{"formula": "tetragonal Ca6 O2 Si1 Sn1", "sg": "No. 123", "case": "P4/mmm-ordered, unlike-pair fraction 67%", "xc": "revPBE0", "remark": "doubtful: it includes the strain energy of another functional's geometry", "energy relative to the Fm-3m ordering [meV atom⁻¹]": -2.164}
{"formula": "cubic Te", "sg": "No. 221", "xc": "GW (G0W0 from PBEsol)", "density of states N(E) averaged over approximately EF ± 0.2 eV [states/eV per atom]": 0.548, "average Fermi velocity [10⁵ m/s]": 16.02}
{"formula": "monoclinic C3 Hf6 N1", "sg": "No. 5", "xc": "SOGGA", "E_form [eV/atom]": -1.1}
{"formula": "orthorhombic As4 B2 In3 Sb1", "sg": "No. 44", "case": "-3.6% uniaxial deformation along [100]", "xc": "SG4", "density of states N(E) averaged over approximately EF ± 0.2 eV [states/eV per atom]": 0.155}
{"formula": "tetragonal Ga1 Ni5 P1", "sg": "No. 123", "xc": "SevenNet-l3i5 (machine-learned potential)", "remark": "without LO-TO splitting", "highest-frequency Γ mode without LO–TO splitting [1/cm]": 361}
{"formula": "Au3Bi", "sg": "Pmmn", "xc": "HISS", "density of states N(E) averaged over approximately EF ± 0.2 eV [states/eV per atom]": 0.294}
{"formula": "cubic B1 Mg2 Ni3", "sg": "No. 212", "xc": "PBE", "average volume per atom [A^3/atom]": 12}
{"formula": "orthorhombic B4 C2 Co1 Ir3 La2", "sg": "No. 21", "xc": "r²SCAN", "remark": "doubtful", "lattice constant b [Å]": 10.45}